crystal	space group	system	method	nearest-neighbour Ta–Se distance, charge state +3 [Å]	Δr(Ta) from the lattice site, q = +3 [Å]	nearest-neighbour Ta–Se distance, charge state +2 [Å]	Δr(Ta) from the lattice site, q = +2 [Å]	nearest-neighbour Ta–Se distance, charge state +1 [Å]	Δr(Ta) from the lattice site, q = +1 [Å]
ordered Mg0.25Zn0.75Se	P-43m	substitutional Ta impurity at the Mg site (Ta_Mg), an ordered alloy	DD-RSH-CAM	2.42	0.02	2.47	0.01	2.53	0.01